DFT results

1. MoC (P6̄m2, No. 187), Re diffusing interstitially: optB86b-vdW on r²SCAN geometries (remark: not checked against measurements) migration barrier within the (001) plane 2.54 eV, upper bound on the 3D migration barrier 3.77 eV, transition-state solution energy of Re, highest saddle, vs. elemental bulk Re 11.58 eV, energy of the true interstitial relative to the lowest-energy configuration, in which it occupies a host site 0.22 eV, diffusion barrier between interstitial sites, excluding paths that rest on a host atom's site 2.32 eV
2. diffusion of the Al self-interstitial in bulk RuAl: r2SCAN (remark: this method missed its lab check; the defect's lowest form includes an antisite, and might come apart; a path might leave an antisite behind) migration energy 0.53 eV
3. AlV₂C (P6₃/mmc, No. 194), Be diffusing interstitially: optB86b-vdW on r²SCAN geometries (remark: not checked against measurements) migration barrier within the (001) plane 0.96 eV, upper bound on the 3D migration barrier 3.40 eV, transition-state solution energy of Be, highest saddle, vs. elemental bulk Be 2.77 eV
4. diffusion of the Mo self-interstitial along the coincidence interface of tetragonal MoSi2(110) with N-terminated wurtzite AlN(000-1), matched at 4:9 surface cells, rotated by 0.1°, AlN strained by -2.8% and -3.1%: r2SCAN (remark: this method missed its lab check; an idealized interface; the defect's lowest form includes an antisite, and might come apart) migration energy along [1̄11] 2.32 eV, migration energy in the plane, orthogonal to [1̄11] 2.32 eV, lowest-direction migration energy relative to bulk 0.94 eV, migration barrier in the easiest direction minus the bulk's, plus the segregation energy -6.20 eV